Compound  Space group  System  Method  Remark  Defect formation enthalpy ΔHf [eV]
Ba₂Au₄ZnGe₃  P4̄m2  Zn_{Au} (q = 0) (site 2 of 3), 30-atom cell, from the pure elements  BEEF-vdW  doubtful: it includes the strain energy of another functional's geometry  0.07
HfRh₆Ge₃P  P6̄m2  V_{Rh} (q = 0) (11-fold site), 33-atom cell, from the pure elements  GGA-PBEsol  -  1.54
Sc₄CSb₂  I4/mmm  V_{Sc} (q = 0) (14-fold site), 35-atom cell, from the pure elements  SCAN+rVV10  doubtful: it includes the strain energy of another functional's geometry  1.92
Sr₄PtPd₅P₆  Immm  V_{Pd} (q = 0) (site 3 of 3), 32-atom cell, from the pure elements  r²SCAN  -  1.00
CsRbS2  Imm2  neutral Rb vacancy, 32-atom cell, from the pure elements  r²SCAN  -  2.76
Ti₂Pd₂GaBi  I4̄2d  Ti_{Pd} (q = 0), 24-atom cell, from the pure elements  HSE  doubtful: it includes the strain energy of another functional's geometry  2.99
Hf₃Zr₂S₆Te₄  P1  Te_{S} (q = 0) (site 6 of 6), 30-atom cell, from the pure elements  HSE06+D3(BJ)  doubtful: it includes the strain energy of another functional's geometry  1.12
GaAl3P2As2  R3m  neutral Cu interstitial, 32-atom cell, from the pure elements  PET-MAD-S 1.6 (machine-learned potential)  -  1.23
H₈CdCuO₄Cl₄  P1̄  V_{H} (q = 0) (site 3 of 4), 36-atom cell, from the pure elements  MACE-MPA-0 (machine-learned potential)  -  2.39
TiCrCo₂  P4/mmm  Ti_{Co} (q = 0), 32-atom cell, from the pure elements  GGA-PBEsol  doubtful  0.93
TiIn₃  I4/mmm  In_{Ti} (q = 0), 36-atom cell, Ti-rich  GGA-PBEsol  -  1.75
MnCo₂Ge  P4/mmm  V_{Mn} (q = 0), 32-atom cell, from the pure elements  MACE-MPA-0 (machine-learned potential)  -  1.61
ZrV₄W  F4̄3m  neutral vanadium on the Zr site, 24-atom cell, from the pure elements  mBEEF  doubtful: it includes the strain energy of another functional's geometry  0.47
SnSi4  I-4m2  neutral Si-on-Sn antisite, 30-atom cell, Sn-rich  DFT-LDA  doubtful: it includes the strain energy of another functional's geometry  -0.37
Zn₈S₃Te₅  Pm  V_{S} (q = 0) (site 3 of 3), 32-atom cell, from the pure elements  GGA-PBEsol  -  3.54
Pt3B  P2221  neutral Pt vacancy (site 2 of 3), 32-atom cell, Pt-rich  r2SCAN+SOC  doubtful: it includes the strain energy of another functional's geometry  1.13